{"compound": "SnNaRbGeO₅", "space_group": "P2₁/c", "method": "r2SCANh", "volume [Å³ per atom]": 16.6}
{"compound": "AuBa₄KS₄", "space_group": "I4/mmm", "method": "r2SCAN", "density [g/cm³]": 4.52, "energy above competing phases [meV/atom]": 42, "cohesive energy [eV/atom]": 4.38}
{"compound": "ordered Ge₀.₀₇₅Si₀.₉₂₅C", "space_group": "Cm", "method": "r2SCAN+rVV10", "volume [Å³ per atom]": 10.4}
{"compound": "CsPd4Zn2As2", "space_group": "P4/mmm", "method": "r2SCAN+rVV10", "magnetic moment [μB per atom]": 0.00}
{"compound": "Pb3MgS4", "space_group": "R-3m", "method": "r2SCAN+rVV10", "bulk modulus [GPa]": 65}
{"compound": "BiSc₃B₄O₁₂", "space_group": "R3", "method": "r2SCAN", "magnetic moment [μB per atom]": 0.00}
{"compound": "Ir₄Sc₅Si₁₀", "space_group": "P4/mbm", "system": "(110) facet", "method": "r2SCAN", "remark": "on (110), nearest to Sc and Si", "barrier to splitting adsorbed H2 in r2SCAN [eV]": 0.21, "transition-state energy for splitting H2 in r2SCAN [eV]": -0.08, "energy of H2's fragments side by side in r2SCAN [eV]": -0.31}
{"compound": "Ra2BaLaPd4", "space_group": "Pmm2", "method": "r2SCAN", "bulk modulus [GPa]": 42}
{"compound": "Ba3CeIr2O9", "space_group": "P63/mmc", "method": "r2SCAN", "shear modulus [GPa]": 51, "Young's modulus [GPa]": 136}
{"compound": "PrTlF₄", "space_group": "Pnma", "method": "r2SCAN", "volume [Å³ per atom]": 16.5}
{"compound": "Mo₆Ti₉N₁₄", "space_group": "P6₃/mcm", "method": "r2SCAN", "bulk modulus [GPa]": 310}
{"compound": "Ta₂HfC₂", "space_group": "Fddd", "method": "r2SCAN", "density [g/cm³]": 13.92, "energy above competing phases [meV/atom]": 112, "cohesive energy [eV/atom]": 8.25, "states at Fermi level [per eV per atom]": 0.46}
{"compound": "VCoO₄", "space_group": "Cmcm", "system": "element: Co", "method": "PBEsol+U+V", "mean U by linear response [eV]": 8.85, "mean V to the ligands by linear response [eV]": 1.41, "d share of the valence-band top by PBEsol+U+V [%]": 7}
{"compound": "MgGeS2", "space_group": "R-3m", "method": "r2SCAN+rVV10", "computed least direct gap [eV]": 1.59}
{"compound": "CdCuLiSiSe₄", "space_group": "I4̄", "method": "HSEsol", "volume [Å³ per atom]": 22.5}
{"compound": "Ru3IrB4", "space_group": "P-6m2", "system": "slab: large", "method": "r2SCAN", "remark": "−1.02 eV on another face", "adsorption energy of H2O by r2SCAN [eV]": -0.80}
{"compound": "SnHgAg₂Te₄", "space_group": "Pmn2₁", "method": "r2SCAN+rVV10", "magnetic moment [μB per atom]": 0.00}
{"compound": "La₂Se₂S", "space_group": "Pnma", "method": "r2SCAN+rVV10", "density [g/cm³]": 5.76, "energy above competing phases [meV/atom]": 11, "cohesive energy [eV/atom]": 5.80}
{"compound": "Sc₁₀CsTe₁₂", "space_group": "P2/m", "method": "r2SCAN", "bulk modulus [GPa]": 35}
{"compound": "WO3", "space_group": "P21/c", "method": "r2SCAN", "magnetic moment [μB per atom]": 0.00}
{"compound": "N₂O₅S₂F₄", "space_group": "P1", "method": "HSE06", "computed band gap [eV]": 6.72}
{"compound": "Zr₄HgN₃", "space_group": "P6₃/mmc", "system": "nonmagnetic calculation", "method": "r2SCAN", "volume [Å³ per atom]": 14.7}
{"compound": "Ag₂Te₂Se", "space_group": "R3̄m", "method": "r2SCAN+rVV10", "magnetic moment [μB per atom]": 0.00}
{"compound": "MgLiB₃C₃", "space_group": "R3̄c", "method": "r2SCAN", "volume [Å³ per atom]": 8.8}
{"compound": "PbBiAlTiO6", "space_group": "R3m", "system": "(11-20) surface", "method": "r2SCAN", "surface energy [J/m²]": 0.83}
{"compound": "Tl2TiO5", "space_group": "Pnma", "method": "r2SCAN", "bulk modulus [GPa]": 157}
{"compound": "Sn₄Cu₄Hf₃", "space_group": "P4̄3m", "system": "(100) facet", "method": "r2SCAN", "surface energy [J/m²]": 1.37}
{"compound": "Nb₄TaS₄", "space_group": "Pm", "method": "r2SCAN", "density [g/cm³]": 7.85, "energy above competing phases [meV/atom]": 94, "cohesive energy [eV/atom]": 5.99, "states at Fermi level [per eV per atom]": 0.59}
{"compound": "Sr₅Ru₈O₂₈", "space_group": "P1̄", "method": "r2SCAN", "bulk modulus [GPa]": 82}
{"compound": "Mg₁₆Ge₁₆AsN₃₁", "space_group": "P1", "method": "HSE06", "computed band gap with spin-orbit coupling [eV]": 3.10}
{"compound": "Sr4Bi6O13", "space_group": "Amm2", "method": "HSE06", "volume [Å³ per atom]": 18.2}
{"compound": "Al₂MgGeP₄", "space_group": "Pc", "method": "HSE06", "computed least direct gap [eV]": 2.11, "computed band gap with spin-orbit coupling [eV]": 1.87}